1. LiTlO (Pmmn): MACE-MPA-0+D3(BJ) (machine-learned potential) formation energy from the elements -1.36 eV/atom
2. Al2SSe2 (I41md), at 2 GPa: GGA-PBEsol conduction-band effective mass 0.36 m_0